{"formula": "orthorhombic Cr1 H1 O3 Sr2", "sg": "Immm, no. 71", "xc": "r²SCAN", "remark": "not the ground state", "volume [Å³ per atom]": 13}